Calculated properties

A C atom (in C2H7HfO3; bonded to 3 H and O; one of 2 alike) of the adsorbed product of the step O-Hf(OMe)3* + H2O → O-Hf(OH)(OMe)2* + MeOH (earlier: Hf(OMe)4 monomer binds at O-H and loses OMe as MeOH) on (101)-oriented α-cristobalite SiO$_2$ with a single-silanol surface concentration of 4.9 × 10¹⁴ cm⁻² (surface coverage 0.61 nm⁻²) was studied in r2SCAN+rVV10 (remark: the product may have lower forms), where its bond length C-H equals 1.09 Å, its bond length C-O equals 1.41 Å and its height above the adsorbate-free surface's top heavy atom equals 1.4 Å.